First-principles data

compound, space group, method, minimum optical phonon frequency ω_min at the Γ point (imaginary modes negative) [cm^-1]
Pt₆Zn₂N, Fm3̄m, DFT-PBEsol, -25.79